DFT results

| Formula | Symmetry | experiment | Theory | Result |
|---|---|---|---|---|
| Mn2Fe2Ir2AlB2 | Cmmm, orthorhombic | - | r²SCAN | bulk modulus B 235 GPa |
| Cs23Ti12O35 | Cm, monoclinic | - | r²SCAN+U | theoretical band gap 0.42 eV |
| LiHgPb2 | P4/mmm, tetragonal | - | r²SCAN | formation energy per atom -0.14 eV/atom |
| Ni12Al11Si | P3, trigonal | - | r²SCAN | net magnetic moment μ 0.00 μB per atom |
| CsBaBi | F-43m, cubic | - | r²SCAN+rVV10 | formation energy per atom -0.77 eV/atom |
| rock-salt calcium oxide | Fm-3m, cubic | band gap = 7.0 eV | HSE | theoretical band gap 5.31 eV |
| potassium chlorate | P-43m, cubic | KClO3 (P21/m): formation enthalpy = -397.73 kJ/mol, or -0.82444 eV/atom (298.15 K) | r²SCAN | formation energy per atom -0.77 eV/atom |
| Cs3Mn3GaAsF9 | P2, monoclinic | - | r²SCAN | theoretical band gap 2.47 eV |